Within PBE0-D3(BJ)//ωB97X-D3(BJ), the gas-phase dipolar dissociation e⁻ + YH → Y⁺ + H⁻ + e⁻ (remark: not checked against measurements; a ground state's spin is unsure) is found to have a thermochemical threshold energy at 0 K of 8.30 eV. Within rev-vdW-DF2, MoCp(NO) adsorbed on Mo(321) (remark: some starts fell apart, so it may be short-lived) is found to have a shortest bond from adsorbate Mo to surface Mo of 2.49 Å, a shortest bond from adsorbate C to surface Mo of 2.24 Å, a shortest bond from adsorbate H to surface Mo of 2.08 Å, a shortest bond from adsorbate N to surface Mo of 2.07 Å, a shortest bond from adsorbate O to surface Mo of 2.00 Å and a longest Mo-C bond length within the adsorbate of 2.33 Å.